{"compound": "intermetallic Mg2Au3Cu (010)", "space_group": "Cmmm", "system": "13.4 Å film", "method": "MS-B86bl", "calculated electronic band gap [eV]": 0.00}
{"compound": "Co3Zn", "space_group": "P-6m2", "system": "(11-20) surface, 5.0 Å film", "method": "HSE06", "calculated electronic band gap [eV]": 0.00}
{"compound": "Ga2 Ge1 N2 Si1 Sr4", "space_group": "Pm", "method": "HSEsol", "calculated electronic band gap [eV]": 0.49}
{"compound": "barium strontium rhenium oxide (Ba2SrReO6)", "space_group": "C2/m", "system": "(010) surface, 8.9 Å film", "method": "HSE03", "calculated electronic band gap [eV]": 0.00}
{"compound": "intermetallic RuIrPd (11-20)", "space_group": "P3m1", "system": "5.4 Å film", "method": "HSE06", "calculated electronic band gap [eV]": 0.00}
{"compound": "Zr2PtGe", "space_group": "P21/m", "system": "(010) surface, 3.9 Å film", "method": "HISS+SOC", "calculated electronic band gap [eV]": 0.00}
{"compound": "lead selenide (PbSe)", "space_group": "C2/m", "lab value": "PbSe (phase not stated): band gap 0.27 eV (300 K, at L point)", "method": "HISS+SOC", "remark": "doubtful: the gap is so narrow that the bands may be crossed or inverted", "calculated electronic band gap [eV]": 0.13}
{"compound": "Zn4SSeTe2", "space_group": "Amm2", "method": "HSE06", "calculated electronic band gap [eV]": 1.93}